Computed values

Formula, System, Method, Remark, Result
bare TiN(100), "reaction MoCl5 → MoCl4* + Cl* at a full inhibitor layer of phenylphosphonic acid (bound by PhPO3H2 → PC6H6O3* + ½ H2; 4.5 per nm²), less one molecule per cell,, 1.78 nm² cell, gas at 10 Pa", transition-state theory on r²SCAN+rVV10, "not checked against measurements; each molecule is taken to wait as the bound ion; from a constrained structure, not a true saddle; the adsorbed precursor is ionized, so this holds only at about one per cell; the top may be a constrained point on the way into the layer; with estimated vibrations", "Arrhenius activation energy of the reaction from the adsorbed state (400 °C) 0.69 eV; log10 of the prefactor of the reaction from the adsorbed state in s⁻¹ (400 °C) 12.2; log10 of the rate constant of the reaction from the adsorbed state in s⁻¹ (400 °C) 7.0; log10 of the forward rate per site in s⁻¹, ignoring the reverse reaction (400 °C) 4.1"
a-HfO2 with a surface OH coverage of 6.7 per nm², "reaction O-H* + HfCl4 → O-HfCl3* + HCl at a full inhibitor layer of methanethiol (bound by MeSH + OH* → CH3S* + H2O; 3.3 per nm²), 1.19 nm² cell, gas at 10 Pa", transition-state theory on HSE06-D3(BJ)//r²SCAN+rVV10, not checked against measurements; one patch of a glass that a learned potential made; with estimated vibrations, Arrhenius activation energy of the reaction from the adsorbed state (250 °C) 0.52 eV; log10 of the rate constant of the reaction from the adsorbed state in s⁻¹ (250 °C) 8.1; log10 of the reverse rate constant in s⁻¹ (250 °C) 6.1; Arrhenius activation energy of desorption of the gaseous product (250 °C) 0.39 eV; log10 of the rate constant of desorption of the gaseous product in s⁻¹ (250 °C) 10.4; log10 of the reaction probability per collision (250 °C) 0.0
hydroxylated SiO2(101) in the α-cristobalite phase with 4.9 single (Q³) silanol sites per nm², "reaction O-H* + Mo(PhEt)2 → O-Mo(PhEt)(PhEt·H)* (Mo(PhEt)2 = bis(ethylbenzene)molybdenum), 1.63 nm² cell, gas at 10 Pa", transition-state theory on ωB97M-V//r²SCAN+rVV10, r2SCAN+rVV10 missed its lab check on sticking probabilities; a lower path may exist, "Arrhenius activation energy of the reaction from the adsorbed state (250 °C) 1.67 eV; log10 of the rate constant of the reaction from the adsorbed state in s⁻¹ (250 °C) -4.3; log10 of the reverse rate constant in s⁻¹ (250 °C) 2.0; log10 of the forward rate per site in s⁻¹, ignoring the reverse reaction (250 °C) -8.7"